Simulation summary

Task: estimate the GGA-PBEsol result for a substitutional In impurity at the Cd site (site 1 of 5) in Cd5ZnS6 (space group Pm, monoclinic) (1-in-20 replacement).
Answer: theoretical widest gap in the density of states around EF 0.959 eV and theoretical electronic gap between occupied and empty levels 0.000 eV

Q: What does r2SCAN+D3(BJ) give for a substitutional As impurity at the N site (site 4 of 4) in ZnAl4GeN6 (space group Cm, monoclinic) (1-in-18 replacement)?
A: The theoretical widest gap in the density of states around EF is 2.448 eV and the theoretical electronic gap between occupied and empty levels is 2.448 eV.

Task: estimate the HSE06 result for neutral antisite Se on the S sublattice (next to 4 Pb and 2 Sn) in Pb6SnS3Se4 (space group P1, triclinic) (28 atoms per supercell).
Answer: theoretical widest gap in the density of states around EF 0.407 eV and theoretical electronic gap between occupied and empty levels 0.407 eV

Q: What does GGA-PBEsol give for a substitutional O impurity at the N site (site 1 of 6) in Sn2GeSi3N8 (space group Cm, monoclinic) (1-in-16 replacement)?
A: The theoretical widest gap in the density of states around EF is 1.479 eV and the theoretical electronic gap between occupied and empty levels is 0.000 eV.

Task: estimate the r2SCAN+D3(BJ) result for a neutral O vacancy (site 2 of 3) in K2TaNbO6 (space group Imm2) (30-atom cell) (remark: doubtful: the moment doesn't fit the electron count, so bands are partly filled on this k-mesh).
Answer: theoretical widest gap in the density of states around EF 1.559 eV and theoretical electronic gap between occupied and empty levels 0.000 eV
Experimentally, undoped KTa0.5Nb0.5O3 (alloy) has a band gap of 3.6 eV.

Task: estimate the HSE06 result for neutral antisite N on the Cl sublattice in BaN3Cl (space group P2_1/m, monoclinic) (30 atoms per supercell).
Answer: theoretical widest gap in the density of states around EF 2.796 eV, theoretical electronic gap between occupied and empty levels 2.796 eV, net magnetic moment of the simulation cell (spin only) 2 μB and maximum spin magnetic moment on a single atom 1.797 μB

Task: estimate the LDA result for CsKAs2P (space group Fmmm, orthorhombic).
Answer: theoretical widest gap in the density of states around EF 0.253 eV and theoretical electronic gap between occupied and empty levels 0.253 eV

Task: estimate the HSE12 result for a free-standing 2D crystal of Th2S2SeH2.
Answer: theoretical widest gap in the density of states around EF 3.974 eV and theoretical electronic gap between occupied and empty levels 3.974 eV

Task: estimate the r2SCAN+SOC result for SrCu2Se2 (space group P-3m1).
Answer: theoretical widest gap in the density of states around EF 0.896 eV and theoretical electronic gap between occupied and empty levels 0.896 eV

Q: What does HSE06 give for In2Ga2Al3P7 (space group P1, triclinic)?
A: The theoretical widest gap in the density of states around EF is 2.197 eV and the theoretical electronic gap between occupied and empty levels is 2.197 eV.

Task: estimate the HSE06 result for Be2Zn4SSe5 (space group P3m1, trigonal).
Answer: theoretical widest gap in the density of states around EF 2.866 eV and theoretical electronic gap between occupied and empty levels 2.866 eV

Q: What does GGA-PBEsol give for a substitutional Br impurity at the Cl site in KClF2 (space group R-3m, rhombohedral) (1-in-8 replacement)?
A: The theoretical widest gap in the density of states around EF is 3.029 eV and the theoretical electronic gap between occupied and empty levels is 3.029 eV.

Task: estimate the HSE06 result for In12Ga3Si2N13 (space group P1, triclinic) (dopants close together).
Answer: theoretical widest gap in the density of states around EF 0.459 eV and theoretical electronic gap between occupied and empty levels 0.459 eV

Q: What does HISS give for the neutral O vacancy in a sheet of CaO4Cl2 (28 atoms per supercell)?
A: The theoretical widest gap in the density of states around EF is 5.447 eV and the theoretical electronic gap between occupied and empty levels is 5.447 eV.

Q: What does HSE06 give for a substitutional Al impurity at the Cd site (site 1 of 3) in Cd3HgZn2S6 (space group P3m1, trigonal) (1-in-12 replacement)?
A: The theoretical widest gap in the density of states around EF is 1.451 eV and the theoretical electronic gap between occupied and empty levels is 0.000 eV.

Q: What does HSE06 give for K2ScTlI6 (space group R3, rhombohedral)?
A: The theoretical widest gap in the density of states around EF is 3.516 eV and the theoretical electronic gap between occupied and empty levels is 3.516 eV.

Task: estimate the PBE0 result for a substitutional P impurity at the Se site in MgZn2SSe2 (space group I-4m2, tetragonal) (1-in-10 replacement) (remark: doubtful).
Answer: theoretical widest gap in the density of states around EF 1.975 eV

Q: What does r²SCAN give for a neutral Mg vacancy (site 3 of 3) in Mg3S2Se (space group Cc) (48-atom cell)?
A: The theoretical widest gap in the density of states around EF is 3.020 eV and the theoretical electronic gap between occupied and empty levels is 0.138 eV.

Q: What does LDA give for Rb2PdH6 (space group Fm-3m, cubic)?
A: The theoretical widest gap in the density of states around EF is 3.305 eV and the theoretical electronic gap between occupied and empty levels is 3.305 eV.

Q: What does evGW0@r2SCAN give for MgZnS2 (space group Pna21)?
A: The theoretical widest gap in the density of states around EF is 4.724 eV and the theoretical electronic gap between occupied and empty levels is 4.724 eV.

Task: estimate the HLE17 result for Al4N3P (space group Cmc2_1, orthorhombic).
Answer: theoretical widest gap in the density of states around EF 2.456 eV and theoretical electronic gap between occupied and empty levels 2.456 eV

Task: estimate the PBE0-1/3 result for Cd3Zn4S3Te4 (space group R3m, rhombohedral).
Answer: theoretical widest gap in the density of states around EF 1.949 eV and theoretical electronic gap between occupied and empty levels 1.949 eV

Q: What does HSE06+D3(BJ) give for Ca2PbI6 (space group P-31m)?
A: The theoretical widest gap in the density of states around EF is 4.048 eV and the theoretical electronic gap between occupied and empty levels is 4.048 eV.

Task: estimate the HISS result for Al7As2Sb5 (space group Cm, monoclinic).
Answer: theoretical widest gap in the density of states around EF 1.335 eV and theoretical electronic gap between occupied and empty levels 1.335 eV

Task: estimate the HSEsol result for a substitutional S impurity at the F site in Cs3TeO3F3 (space group R3, rhombohedral) (1-in-9 replacement).
Answer: theoretical widest gap in the density of states around EF 2.051 eV, theoretical electronic gap between occupied and empty levels 2.051 eV, net magnetic moment of the simulation cell (spin only) 1 μB and maximum spin magnetic moment on a single atom 0.463 μB

Task: estimate the DD-PBE0 result for K3YCl6 (space group R-3).
Answer: theoretical widest gap in the density of states around EF 8.955 eV and theoretical electronic gap between occupied and empty levels 8.955 eV

Task: estimate the ωB97X result for Mo4S3Se2Te3 (space group Pm, monoclinic).
Answer: theoretical widest gap in the density of states around EF 5.622 eV and theoretical electronic gap between occupied and empty levels 5.622 eV

Task: estimate the GW (G₀W₀@r2SCAN) result for a neutral O vacancy in CaC4O4 (space group I41/amd) (36-atom cell).
Answer: theoretical widest gap in the density of states around EF 4.257 eV and theoretical electronic gap between occupied and empty levels 4.257 eV

Q: What does MGGAC give for the neutral Zn vacancy (site 3 of 4) in HgZn2Te3 (space group Pm, monoclinic) (24 atoms per supercell)?
A: The theoretical widest gap in the density of states around EF is 1.733 eV and the theoretical electronic gap between occupied and empty levels is 0.000 eV.

Q: What does r2SCANh give for ZnCrPO5 (space group P-1, triclinic)?
A: The theoretical widest gap in the density of states around EF is 3.611 eV, the theoretical electronic gap between occupied and empty levels is 3.611 eV and the maximum spin magnetic moment on a single atom is 2.508 μB.

Task: estimate the M06-2X result for Rh substituting for Ga (6-fold site) in beta-Ga2O3 (space group C2/m) (1 in 12).
Answer: theoretical widest gap in the density of states around EF 7.531 eV and theoretical electronic gap between occupied and empty levels 7.531 eV
In experiments on undoped Ga2O3 (C2/m), the band gap is 4.85 eV (300 K).

Task: estimate the sX-LDA result for Ge substituting for Si (site 1 of 3) in Co2MoSi3 (space group R3m) (1 in 12).
Answer: theoretical widest gap in the density of states around EF 0.317 eV and theoretical electronic gap between occupied and empty levels 0.317 eV